DFT results

Ti$_{3}$Nb$_{2}$Ge$_{4}$ (space group Pnma); DFT-r2SCAN; formation energy per atom: -0.67 eV per atom
Sc2Ga2Al3 (space group C2/m); DFT-r2SCAN; formation energy per atom: -0.49 eV per atom
Ca$_{2}$NpHfN$_{4}$ (space group P2/m); DFT-r2SCAN; formation energy per atom: -1.65 eV per atom
Ba$_{6}$AsP$_{2}$N (space group P2$_{1}$/c); r2SCAN+rVV10; formation energy per atom: -1.08 eV per atom
V6GaGe (space group Pm-3); DFT-r2SCAN; formation energy per atom: -0.31 eV per atom
BaY$_{3}$F$_{11}$ (space group Pmma); DFT-r2SCAN; formation energy per atom: -4.30 eV per atom
AuSn$_{2}$Se$_{4}$ (space group Cc); r2SCAN+rVV10; formation energy per atom: -0.29 eV per atom
Ag2PbPdCl8 (space group P2/m); r2SCAN+rVV10; formation energy per atom: -0.82 eV per atom
Mn$_{3}$V$_{2}$Si$_{3}$O$_{12}$ (space group P$\bar{1}$); r2SCAN+U; formation energy per atom: -2.66 eV per atom
CuPtPSe$_{2}$ (space group Cmc2$_{1}$); DFT-r2SCAN; formation energy per atom: -0.44 eV per atom
Cs2CuCrSe4 (space group Fddd); r2SCAN+rVV10; formation energy per atom: -0.90 eV per atom
BaMg2Zn2Sn2 (space group R-3m); DFT-r2SCAN; formation energy per atom: -0.35 eV per atom
YZr$_{5}$ (space group P$\bar{6}$2m); DFT-r2SCAN; formation energy per atom: 0.05 eV per atom
Y$_{2}$AgGa$_{3}$ (space group P3m1); DFT-r2SCAN; formation energy per atom: -0.65 eV per atom
Cu$_{4}$FeS$_{4}$ (space group I$\bar{4}$2m); DFT-r2SCAN; formation energy per atom: -0.39 eV per atom
V2Co2Zn (space group P4/mbm); DFT-r2SCAN; formation energy per atom: -0.03 eV per atom
RbNiCrF$_{6}$ (space group P312); r2SCAN+U; formation energy per atom: -2.83 eV per atom
KRhH2F8 (space group P-1); r2SCAN+rVV10; formation energy per atom: -1.92 eV per atom
Mn$_{7}$V$_{5}$O$_{16}$ (space group P2$_{1}$/c); r2SCAN+U; formation energy per atom: -2.27 eV per atom
NiCu$_{3}$Al$_{6}$ (space group P3m1); DFT-r2SCAN; formation energy per atom: -0.33 eV per atom
Sc$_{8}$SiTe$_{3}$ (space group Pm); DFT-r2SCAN; formation energy per atom: -0.89 eV per atom
ErRu2Si2 (space group I4/mmm, No. 139); DFT-r2SCAN; formation energy per atom: -0.97 eV per atom
Pt4GaBi5 (space group C2/m); DFT-r2SCAN; formation energy per atom: -0.25 eV per atom
Bi(NO$_{3}$)(SeO$_{3}$) (space group C2/c); r2SCAN+rVV10; formation energy per atom: -0.86 eV per atom
BaGe$_{2}$ (space group P4$_{3}$32); DFT-r2SCAN; formation energy per atom: -0.58 eV per atom
URb2F6 (space group Immm); r2SCAN+U; formation energy per atom: -3.65 eV per atom
KLi$_{4}$TlBi$_{2}$ (space group P4/mmm); DFT-r2SCAN; formation energy per atom: -0.49 eV per atom
Hf2CoRhAs2 (space group Pm); DFT-r2SCAN; formation energy per atom: -0.93 eV per atom
C$_{8}$H$_{12}$N$_{2}$O$_{4}$S$_{2}$Zn (space group P2$_{1}$); r2SCAN+rVV10; formation energy per atom: -0.41 eV per atom
Cu$_{5}$Al$_{2}$Si (space group I4/mmm); DFT-r2SCAN; formation energy per atom: -0.09 eV per atom
In2GaPuBr6 (space group R3); r2SCAN+rVV10; formation energy per atom: -1.12 eV per atom
Ca$_{2}$Co$_{5}$B$_{4}$ (space group Fmmm); DFT-r2SCAN; formation energy per atom: -0.28 eV per atom